Calculated properties

HfO2 (Pca21), Ti on Hf's site next to Zr on Hf's site, charge -1, spin 1/2, about C1 symmetry, nucleus: Ti with 7 O at 2.03 to 2.39 Å, part of the defect and with the most spin / PBEsol on HSE06 geometries (remark: transition-metal guests' couplings missed their lab check; the electron may be partly the host's own; the orbital term is left out, and may be large) / A$_{dip}$(⁴⁷Ti) (A∥ = A$_{iso}$ + 2A_dip): 15.6 MHz